Calculated properties

ωB97M-V/SMD//B3LYP-D4 run on rupture of the silicon–carbon bond of the low-k organosilicate model compound Si(OH)3-CH3 by the OH⁻ anion in an aqueous medium, associative pathway, 3 additional explicit waters, etchant concentration 1 mol/L (remark: this method missed its lab check) finished: electronic complexation energy (reactant complex minus separated reactants) = -78.1 kJ/mol, TS1 electronic energy relative to the free reactants (Si-O bond forms) = -24.8 kJ/mol, E_elec rel. to isolated reactants (INT, adduct) = -47.8 kJ/mol, E_elec(TS2, Si–C breaking and H transfer) − E_elec(separated reactants) = 54.4 kJ/mol, electronic energy of the exit-channel complex relative to the separated-reactant asymptote = -160.0 kJ/mol
ωB97M-V/SMD//B3LYP-D4 run on the aqueous cleavage of the Si-Si bond of Si(SiH3)F2-SiH3 (a cluster model of silicon) by F⁻, 3 further explicit waters, etchant at 1 mol/L, associative path (remark: this method missed its lab check) finished: electronic complexation energy (reactant complex minus separated reactants) = -36.8 kJ/mol, electronic energy of formation of the first intermediate (adduct) from the isolated reactants = -80.2 kJ/mol, INT2 electronic energy relative to infinitely separated reactants (bond broken, new substituent on the central atom) = -20.9 kJ/mol, electronic energy of the third transition state relative to the separated reactants (Si-O forms and H transfer) = -17.9 kJ/mol, electronic energy of the exit-channel complex relative to the separated-reactant asymptote = -197.5 kJ/mol
ωB97M-V/SMD//B3LYP-D4 run on aqueous-phase scission of the gallium–antimony bond in GaCl2(H2O)-SbH2 (a molecular model for GaSb) by HF, 3 extra explicit H2O, [etchant] = 1 M, incoming ligand coordinates to the metal first (remark: this method missed its lab check; includes the metal's uptake of water; the metal may hold too few waters) finished: electronic complexation energy (reactant complex minus separated reactants) = -47.9 kJ/mol, electronic energy of TS1 (Ga–F bond formation and H transfer) relative to the separated reactants = -19.0 kJ/mol, ΔE_el(INT1, bond intact, new non-aqua ligand on the metal) vs. separated reactants = -59.4 kJ/mol, electronic energy of TS2 (H transfer) relative to the separated reactants = 28.6 kJ/mol, electronic energy of IM2 (uncleaved, with a new non-water group attached to the metal) relative to the sum of the isolated reactant energies = -2.1 kJ/mol, ΔE(TS3, Ga–Sb cleavage) relative to isolated reactants = 5.0 kJ/mol
ωB97M-V/SMD//B3LYP-D4 run on wet-etch step in which aqueous HF cleaves the Si-H bond of SiGeSn (modeled as the cluster Si(SiH3)(SnH3)(OH)-H), associative pathway, 3 additional explicit waters, etchant concentration 1 mol/L (remark: this method missed its lab check) finished: electronic complexation energy (reactant complex minus separated reactants) = -34.5 kJ/mol, E_el(TS1) − E_el(separated reactants) for Si–F bond formation with 2 H transfers = 0.4 kJ/mol, E_elec rel. to isolated reactants (INT, adduct) = -18.3 kJ/mol, second-transition-state electronic energy ΔE measured from the isolated reactants (Si–H bond scission accompanied by H transfer) = 20.1 kJ/mol, electronic energy of the exit-channel complex relative to the separated-reactant asymptote = -102.2 kJ/mol
ωB97M-V/SMD//B3LYP-D4 run on Si(CH3)2(OH)–OSi(OH)3 + HF·H3O⁺ (aqueous Si–O cleavage, low-k OSG cluster model), 3 additional explicit water molecules, 1 M preassociated etchant, direct pathway without adduct formation (remark: this method missed its lab check) finished: electronic complexation energy (reactant complex minus separated reactants) = -61.1 kJ/mol, electronic energy of the transition state relative to the separated reactants (Si-F forms, Si-O breaks and 3 H transfers) = 11.2 kJ/mol, electronic energy of the exit-channel complex relative to the separated-reactant asymptote = -71.2 kJ/mol
ωB97M-V/SMD//B3LYP-D4 run on Si–O bond scission in aqueous SiF3-OSi(OH)3, a molecular model of SiO2, by H2O with the aid of NH3, associative pathway, 3 additional explicit waters, etchant concentration 1 mol/L (remark: this method missed its lab check) finished: electronic complexation energy (reactant complex minus separated reactants) = -68.8 kJ/mol, TS1 electronic energy relative to the free reactants (Si-O bond forms) = -57.6 kJ/mol, electronic energy of formation of the first intermediate (adduct) from the isolated reactants = -74.6 kJ/mol, TS2 electronic energy (2 × H transfer, vs. free reactants) = -61.5 kJ/mol, relative electronic energy of the second intermediate (adduct, separated reactants set to zero) = -134.1 kJ/mol, relative electronic energy of TS3 (Si–O bond forming, separated reactants = 0) = -100.3 kJ/mol
ωB97M-V/SMD//B3LYP-D4 run on aqueous-phase Si–O bond scission in the SiO2 cluster model Si(OH)3-OSiH3 by CH3COOH, associative pathway, 3 additional explicit waters, etchant concentration 1 mol/L (remark: this method missed its lab check) finished: electronic complexation energy (reactant complex minus separated reactants) = -46.8 kJ/mol, TS1 electronic energy relative to the free reactants (Si-O bond forms) = 4.1 kJ/mol, E_elec rel. to isolated reactants (INT, adduct) = -3.3 kJ/mol, E_elec(TS2, Si–O breaking and H transfer) − E_elec(separated reactants) = 17.7 kJ/mol, electronic energy of the exit-channel complex relative to the separated-reactant asymptote = -11.2 kJ/mol
ωB97M-V/SMD//B3LYP-D4 run on the aqueous oxidation of the Si-Si bond of SiHF-Si on an edge of a ten-atom cage cut from silicon and capped with H, as on a (100) face (a cluster model of silicon) by peracetic acid, 3 further explicit waters, etchant at 1 mol/L, multistep oxidation (remark: this method missed its lab check) finished: electronic complexation energy (reactant complex minus separated reactants) = -39.2 kJ/mol, electronic energy of TS1 (Si–O bond formation and H transfer) relative to the separated reactants = -22.3 kJ/mol, E_elec rel. to isolated reactants (INT, adduct) = -27.1 kJ/mol, electronic energy of the exit-channel complex relative to the separated-reactant asymptote = -543.8 kJ/mol
ωB97M-V/SMD//B3LYP-D4 run on water-induced B–N bond scission in aqueous B(OH)2-NHSiH3 (a molecular model of SiBN), associative pathway in pure water, 3 extra explicit H2O (remark: this method missed its lab check) finished: electronic complexation energy (reactant complex minus separated reactants) = -28.5 kJ/mol, TS1 electronic energy relative to the free reactants (B-O bond forms) = 14.4 kJ/mol, electronic energy of formation of the first intermediate (adduct) from the isolated reactants = 12.0 kJ/mol, TS2 electronic energy (3 × H transfer, vs. free reactants) = 38.5 kJ/mol, relative electronic energy of the second intermediate (adduct, separated reactants set to zero) = -33.8 kJ/mol, ΔE(TS3, B–N cleavage) relative to isolated reactants = -19.4 kJ/mol
ωB97M-V/SMD//B3LYP-D4 run on H2NCH2CH2NH2-assisted aqueous reaction SiF3-N(SiH3)2 + H2O (Si–N cleavage, silicon nitride cluster model), associative pathway, 3 additional explicit waters, etchant concentration 1 mol/L (remark: this method missed its lab check) finished: electronic complexation energy (reactant complex minus separated reactants) = -31.9 kJ/mol, electronic energy of formation of the first intermediate (adduct) from the isolated reactants = -62.1 kJ/mol, TS2 electronic energy (2 × H transfer, vs. free reactants) = -56.2 kJ/mol, relative electronic energy of the second intermediate (adduct, separated reactants set to zero) = -130.2 kJ/mol, electronic energy of the third transition state relative to the separated reactants (Si-O forms and H transfer) = -91.1 kJ/mol, electronic energy ΔE of the third reaction intermediate (adduct) measured from the separated reactants = -120.1 kJ/mol
ωB97M-V/SMD//B3LYP-D4 run on the aqueous cleavage of the Hf-O bond of Hf(OH)3-OAl(OH)2(H2O) (a cluster model of doped or mixed HfO2) by HCl, 3 further explicit waters, etchant at 1 mol/L, its parts already together, a path on which the metal first binds the new group (remark: this method missed its lab check; includes the metal's uptake of water; the metal may hold too few waters; forms with a further bridge, which can be much lower, were left out) finished: electronic complexation energy (reactant complex minus separated reactants) = -174.9 kJ/mol, TS1 electronic energy relative to the free reactants (Hf-Cl bond forms) = -146.3 kJ/mol, E_el(intermediate) − E_el(separated reactants) with the bond intact and a new non-H2O ligand on the metal = -177.0 kJ/mol, relative electronic energy of TS2 (Hf-O scission, separated reactants as zero) = -137.4 kJ/mol, electronic energy of the exit-channel complex relative to the separated-reactant asymptote = -165.3 kJ/mol
ωB97M-V/SMD//B3LYP-D4 run on aqueous oxidation of the Si-Si bond of Si(OSiH3)3-SiH3 (a cluster model of silicon under its native oxide) by HO2⁻, 3 additional explicit water molecules, 1 M etchant, stepwise oxidation (remark: this method missed its lab check) finished: electronic complexation energy (reactant complex minus separated reactants) = -31.1 kJ/mol, E_elec rel. to isolated reactants (INT, adduct) = -81.9 kJ/mol, electronic energy of the second transition state relative to the separated reactants (Si-O forms, Si-Si breaks, O-O breaks and H transfer) = -45.4 kJ/mol, electronic energy of the exit-channel complex relative to the separated-reactant asymptote = -620.3 kJ/mol
ωB97M-V/SMD//B3LYP-D4 run on cleavage of the Si–Ge bond by aqueous F⁻ in the Si(GeH3)3-GeH3 cluster model of SiGe, associative pathway, 3 additional explicit waters, etchant concentration 1 mol/L (remark: this method missed its lab check) finished: electronic complexation energy (reactant complex minus separated reactants) = -25.0 kJ/mol, TS1 electronic energy relative to the free reactants (Si-F bond forms) = -0.4 kJ/mol, electronic energy of formation of the first intermediate (adduct) from the isolated reactants = -2.5 kJ/mol, INT2 electronic energy relative to infinitely separated reactants (bond broken, new substituent on the central atom) = 23.2 kJ/mol, electronic energy of the third transition state relative to the separated reactants (Si-O forms and H transfer) = 57.3 kJ/mol, electronic energy of the exit-channel complex relative to the separated-reactant asymptote = -52.5 kJ/mol
ωB97M-V/SMD//B3LYP-D4 run on aqueous-phase scission of the titanium–oxygen bond in TiF3-OTi(OH)3 (a molecular model for TiO2) by HF, 3 extra explicit H2O, [etchant] = 1 M, incoming ligand coordinates to the metal first (remark: this method missed its lab check; includes the metal's uptake of water; the metal may hold too few waters; forms with a further bridge, which can be much lower, were left out) finished: electronic complexation energy (reactant complex minus separated reactants) = -78.1 kJ/mol, E_el(TS1) − E_el(separated reactants) for Ti–F bond formation with 2 H transfers = -62.6 kJ/mol, E_el(intermediate) − E_el(separated reactants) with the bond intact and a new non-H2O ligand on the metal = -138.0 kJ/mol, electronic energy of the exit-channel complex relative to the separated-reactant asymptote = -117.0 kJ/mol
ωB97M-V/SMD//B3LYP-D4 run on cleavage of the Ge–O bond by aqueous HF2⁻ in the GeH2(SiH3)-OH cluster model of SiGe, associative pathway, 3 additional explicit waters, etchant concentration 1 mol/L (remark: this method missed its lab check) finished: electronic complexation energy (reactant complex minus separated reactants) = -38.3 kJ/mol, electronic energy of formation of the first intermediate (adduct) from the isolated reactants = -19.9 kJ/mol, TS2 electronic energy (2 × H transfer, vs. free reactants) = -2.4 kJ/mol, relative electronic energy of the second intermediate (adduct, separated reactants set to zero) = -43.5 kJ/mol, electronic energy of the exit-channel complex relative to the separated-reactant asymptote = -55.2 kJ/mol
ωB97M-V/SMD//B3LYP-D4 run on reaction of the MoO3 model cluster MoO2(OH)-OMoO2OH with two molecules of HF in water that breaks the Mo–O bond, 1 M pre-complexed etchant, +3 explicit H2O, new metal-ligand bond forms first (remark: this method missed its lab check; includes the metal's uptake of water; the metal may hold too few waters; forms with a further bridge, which can be much lower, were left out) finished: electronic complexation energy (reactant complex minus separated reactants) = -53.4 kJ/mol, TS1 electronic energy relative to the free reactants (Mo-F bond forms) = -33.6 kJ/mol, ΔE_el(INT1, bond intact, new non-aqua ligand on the metal) vs. separated reactants = -78.2 kJ/mol, electronic energy of the second transition state relative to the separated reactants (Mo-F forms and H transfer) = -70.7 kJ/mol, electronic energy of IM2 (uncleaved, with a new non-water group attached to the metal) relative to the sum of the isolated reactant energies = -106.8 kJ/mol, third-step (H transfer) transition-state electronic energy relative to the reactants at infinite separation = -87.0 kJ/mol